DFT results

formula & symmetry & method & Ga 4s electron count per atom (filled states) & DOS-weighted average of E − E$_F$ over occupied Ga 4s states [eV] & Ga 4p electron count per atom (filled states) & DOS-weighted average of E − E$_F$ over occupied Ga 4p states [eV] \\
\hline
La$_3$CoGa & #12 & DFT (r2SCAN) & 1.2 & -5.95 & 2.1 & -1.56 \\